GaSF (space group No. 156) / QSGW / theoretical bandgap: 6.2 eV
In4AlAsSb4 (space group R3m), -1% biaxial strain in the (0001) plane / TM / theoretical bandgap: 0.0 eV
SnZnSSe (space group P3m1), +3% biaxial strain in the (0001) plane, other dimensions held / DFT-HSE06 / theoretical bandgap: 1.3 eV
TlMgSbBr6 (space group No. 149), at 2 gigapascals / v2-sregTM / theoretical bandgap: 2.6 eV
Mg4CuGa (space group No. 97), (110) in-plane biaxial strain of +2.4% / DFT (LDA) / theoretical bandgap: 0.0 eV
Sr4N2HCl (space group No. 166) / DFT-HSE06 / theoretical bandgap: 2.9 eV
PdCd (space group Pm-3m) / GW (G0W0@PBEsol) / theoretical bandgap: 0.0 eV
TiMoTaC3 (space group P3m1), at 16 GPa / DFT-r2SCAN / theoretical bandgap: 0.0 eV
ordered Sn0.5Si0.375Ge0.125 (space group No. 156), under biaxial strain of +1.5% in the (0001) plane, other dimensions fixed / DFT-r2SCAN / theoretical bandgap: 0.2 eV
V5RuGe2 (space group No. 115), ε = -2.4% along [100], all other strain components zero / DFT-HSE06 / theoretical bandgap: 0.0 eV
trigonal Se, shear strain of +1.5% between the [11-20] and [0001] directions / SCAN+rVV10 (remark: doubtful: it relaxed to a cell whose proportions differ from the given one's by over 8%) / theoretical bandgap: 1.0 eV; vs experiment: unstrained Se (P3121): band gap = 1.74 eV
KMg4PAs2 (space group No. 123), at 1 gigapascals / DFT-HSE06 / theoretical bandgap: 1.7 eV
BaBi (space group No. 187) / DFT-HSE06 / theoretical bandgap: 0.0 eV
In2Al4PSb5 (space group No. 8), (001) in-plane biaxial strain of -2.4% / DFT-HSE06 / theoretical bandgap: 1.1 eV
ordered Sn0.5Si3.5C (space group No. 8) / r²SCAN-L / theoretical bandgap: 0.0 eV
Mg2HgZnSeTe3 (space group No. 38) / DFT (LDA) / theoretical bandgap: 0.6 eV
BaPbSn2O6 (space group R32) / LC-ωPBE / theoretical bandgap: 7.9 eV
Nb3Mo13 (space group No. 38), (001) in-plane biaxial strain of -0.8% / DFT-HSE06 / theoretical bandgap: 0.0 eV
SnMo3S2Se6 (space group No. 187) / HSE06+D3(BJ) / theoretical bandgap: 0.0 eV
InSb3S2Te4 (space group No. 6), under biaxial strain of +2% in the (001) plane, other dimensions fixed / evGW@r²SCAN / theoretical bandgap: 0.6 eV
Bi3O4Cl (space group P4/mmm), on the lattice of Bi3O4Br / DD-RSH-CAM / theoretical bandgap: 2.6 eV; vs experiment: unstrained Bi3O4Cl (phase not stated): band gap = 2.8 eV
NiIr2Cu5 (space group Pmmm) / DFT (LDA) / theoretical bandgap: 0.0 eV
CsCdZn3As3 (space group No. 25) / DFT (LDA) (remark: doubtful: the gap is so narrow that the bands may be crossed or inverted) / theoretical bandgap: 0.0 eV
C6H2B2Cl2Se4 (space group No. 2) / BEEF-vdW / theoretical bandgap: 2.9 eV
Nb2Si3C5 (space group No. 119) / DFT (LDA) / theoretical bandgap: 0.0 eV
MoIr7 (space group No. 187), keeping the MoCo7 lattice / DFT-r2SCAN / theoretical bandgap: 0.0 eV
La2Ti2HfZrPt4 (space group No. 21) / rev-vdW-DF2 / theoretical bandgap: 0.0 eV
Ca2CoZnO6 (space group C2/m) / DFT-PBEsol / theoretical bandgap: 0.0 eV
Sc3GaO (space group C2/c) / DFT-r2SCAN / theoretical bandgap: 0.0 eV
B6As5Sb (space group Cm), -2% biaxial strain in the (001) plane / DFT-HSE06 / theoretical bandgap: 1.3 eV
rock-salt BaS (space group Fm-3m) / DFT-HSE06 / theoretical bandgap: 3.1 eV; vs experiment: band gap = 4.0 eV
C4H12F4O2Se2Sn2 (space group No. 2), +1.2% uniaxial strain parallel to [100] / r²SCAN+D3(BJ)-ATM / theoretical bandgap: 4.0 eV